crystal, case, theory, upward displacement of the SiF3 after 14.8 fs [angstrom], upward displacement of the SiF3 after 29.8 fs [angstrom], upward displacement of the SiF3 after 46.3 fs [angstrom], upward displacement of the SiF3 after 65.8 fs [angstrom], upward displacement of the SiF3 after 91.3 fs [angstrom], upward displacement of the SiF3 after 125.8 fs [angstrom]
H/Si(110) (initially one H atop each surface Si) with 4.8 × 10¹⁴ cm⁻² of added HF, "recoil ejection of SiF3 from the surface, 5.905 eV center-of-mass recoil of SiF3 along the outward normal, with its Si atom 1.43 Å below the highest atom and 1 Si-Si bond to the substrate, cell area 1.25 nm², T = 0 K, one trajectory", r2SCAN molecular dynamics, 0.53, 1.03, 1.51, 2.00, 2.52, 3.00